Computed values

- Ga4NP3 (R3m): r2SCAN formation energy per atom -0.4 eV/atom
- ordered W₀.₅Mo₀.₅N (P3̄m1, no. 164), -2% (0001) biaxial strain: PBE (remark: doubtful) strain energy per atom 18.29 meV per atom
- HfWO₅ (I4mm, no. 107): PBEsol m_e* 0.43 m_0
- AlVC₂ (P3m1, no. 156), (0001) biaxial strain, ε_∥ = +2%, ε_⊥ = 0: LDA electronic density of states near the Fermi level (within about 0.2 eV) 0.288 states/eV per atom